Calculated properties

monoclinic hafnium oxide (P21/c, No. 14), substitutional fluorine impurity at the oxygen site, lowest formation energy configuration for each q
functional: HSEsol
remark: not checked against measurements
(0/+) defect level above the top of the valence band: 5.53 eV
dε(+1/0)/dP, referenced to the VBM: 23 meV/GPa
pressure coefficient of the energy separation from the (+1/0) level up to the CBM: -12 meV/GPa